| Formula | Symmetry | Functional | Elastic constant (C44) [GPa] | Elastic constant (C55) [GPa] | Elastic constant (C66) [GPa] |
|---|---|---|---|---|---|
| TlCuZrSe2S | Cmcm, no. 63 | r2SCAN | 19.9 | 31.3 | 20.6 |